At the HSE06 level, TaRh5 [P-62m] shows an E_form of -0.5 eV atom⁻¹.

At the PET-MAD-S 1.6 (machine-learned potential) level, NbRuZn2 [P4/mmm] (remark: without LO-TO splitting) shows a maximum zone-center phonon frequency (no LO-TO splitting) of 256 cm-1.